First-principles data

Calculations on a 6-atom Sb cluster supported on H-covered Ru(0001) (one full layer of H, all in fcc hollows) (lowest-energy flat-lying configuration) with r2SCAN+rVV10 yield a minimum Sb-Sb interatomic distance in the cluster of 3.02 angstrom, a closest contact with a surface H atom of 2.17 angstrom, a Bader net charge on the supported cluster (positive = electron-deficient) of 1.49 e, a μ$_{spin}$(cluster), Hirshfeld of 0.0 μ_B and a cluster/support interaction energy with the isolated cluster kept at its adsorbed geometry (positive for attraction) of 9.37 eV.